First-principles data

Crystal & Symmetry & Functional & Theoretical E_g^dir [eV] & measured \\
\hline
MgF2 & P-3m1 & PBE+D3(BJ)+SOC & 6.762 & MgF2 (P42/mnm): optical gap = 11.8 eV (single crystal) \\